r2SCAN meta-GGA gives MgNb₅Ru₆ in Immm a reflectance at a wavelength of 450 nm of 60 %, a reflectance at a wavelength of 550 nm of 59 %, a reflectance at a wavelength of 633 nm of 58 % and a reflectance at a wavelength of 650 nm of 58 %.
r2SCAN+rVV10 predicts that C₁₄H₁₄CdN₂O₅S₂ in C2/c has a formation energy from the elements of -0.33 eV per atom.
r2SCAN meta-GGA gives TaVC in P3m1 an absolute value of eQV_zz/h at the vanadium nucleus of 4.15 MHz, a highest V NQR frequency of 0.889 MHz, an electric field gradient V_zz at C of 0.10 ×10²¹ V/m² and an asymmetry parameter η of the C EFG tensor of 0.00.
r2SCAN meta-GGA predicts that KTl₂AgF₈ in Pmmm has a splitting of the top two valence bands of 0.00 eV.
r2SCAN meta-GGA gives LaRhN in P4₂/mmc an unscreened free-electron (Drude) plasma energy of 3.97 eV, a lowest unscreened intraband plasma energy over electric-field directions of 0.63 eV, a ħω of the lowest plasmon of 12.55 eV, an opaque-surface solar absorptance α_sol of 47 %, a visible transmittance T_vis at a film thickness of 10 nm of 32 % and a spectral width of the indefinite-permittivity range of 0.21 eV.
r2SCAN+U+rVV10 predicts that Ag₂CuBr₆ in P2₁/c has a calculated energy gap of 0.00 eV.
r2SCAN meta-GGA gives ZrTi₂O₆ in P1 a Pugh ratio (K/G) of 2.60, a P-wave velocity V_P of 7.46 km/s, a transverse acoustic velocity of 3.76 km/s, a mean acoustic wave velocity of 4.22 km/s, a Θ_D of 566 K and a minimum lattice thermal conductivity of 1.7 W/m·K.
HSE06 hybrid DFT predicts that CsHgCrBr₆ in P312 has a calculated energy gap of 3.03 eV.
r2SCAN meta-GGA predicts that W₃Cr in Fm3̄m has a bulk modulus K of 295 GPa.
r2SCAN meta-GGA predicts that Ti₃Ni₂Rh₂ in C2/m (remark: metallic, and in good metals electrons carry most of the heat) has a Pugh ratio (K/G) of 3.37, a P-wave velocity V_P of 5.74 km/s, a transverse acoustic velocity of 2.65 km/s, a mean acoustic wave velocity of 2.98 km/s, a Θ_D of 371 K and a minimum lattice thermal conductivity of 1.1 W/m·K.
r2SCAN meta-GGA predicts that Y2Pt4P3 in I-4m2 has a resistivity–mean free path product along the worst axis of 192 ×10⁻¹⁶ Ω m².
r2SCAN meta-GGA predicts that Zr₂RhGa in P2₁/m has a reflectance at a wavelength of 450 nm of 46 %, a reflectance at a wavelength of 550 nm of 49 %, a reflectance at a wavelength of 633 nm of 54 % and a reflectance at a wavelength of 650 nm of 55 %.